DFT results

a-InGaZnO₄ (cooling rate 270 K/ps), O atom (bonded to 2 In and 2 Zn; 3.39 Å from the defect) at interstitial H (charge +1; as a hydroxyl; nearest metals In at 2.5 Å, Zn at 2.5 Å, Zn at 2.7 Å, Zn at 2.7 Å and In at 2.7 Å) / r²SCAN (remark: not checked against measurements; a learned potential made the glass; without the cell's charged background, about 0.2 eV higher per unit of positive charge; with the core hole its sign may differ) / initial-state O 1s binding-energy shift (relative to its element's mean in the defect-free film) 0.18 eV / initial-state O 1s binding-energy shift (relative to the same atom without the defect) 0.17 eV